Computed values

1. free-standing ZrO2 slab (parent phase: polar orthorhombic Pca21, orientation: (011), cation layers: 6), P along [001], double-sided H2O adsorption (3 per face) with 1 H⁺ removed at P+ and re-adsorbed at P−, all per 38 Å² cell: r2SCAN+rVV10 (remark: not checked against measurements) average cation–H2O bond length for 1-fold coordinated H2O on the negative polar surface 2.43 Å, mean Bader charge on H2O bonded to 1 cation at the negative polar face 0.00 e
2. free-standing (0001)-cut membrane of corundum-structured Al2O3 (R-3c) comprising 8 cationic layers, indexing cell 4.8 Å × 4.8 Å × 13.0 Å, HF uptake of 2 per 20 Å² per side: r2SCAN+rVV10 (remark: not checked against measurements; sensitive to the arrangement of H) mean bond distance of H2O attached to 1 cation on the side with the lower vacuum level 1.92 Å, mean Bader charge on H2O coordinated to 1 cation on the lower-vacuum-level side -0.01 e